DFT results

Task: estimate the PBEsol ΔSCF on r²SCAN+rVV10 geometries result for a surface Rh atom (bonded to 9 Rh, and to Ti and Br of the adsorbate; level with the adsorbate-free surface's top heavy atom; one of 4 alike) beside intact adsorbed TiBr4 on bare Rh(111) (coverage 1.01 per nm²) (remark: its lab check passed, but had no case like this; partly dissociated, with a bond stretched by over 18%).
Answer: Rh 3d5/2 BE (vs. E_F, one-point calibration to experiment) 307.15 eV and Rh 3d5/2 BE shift from the substrate signal -0.07 eV